| compound | space group | case | theory | a-axis length [Å] | cell length c [Å] | density [g/cc] | mean nearest-neighbor separation [Å] | shortest O nearest-neighbour distance [Å] | maximum distance from O to its first-shell neighbors [Å] |
|---|---|---|---|---|---|---|---|---|---|
| CsYTi2O6 | P4/mmm | at 7.5 GPa | DFT-PBE | 3.933 | 7.722 | 5.749 | 2.092 | 1.896 | 1.985 |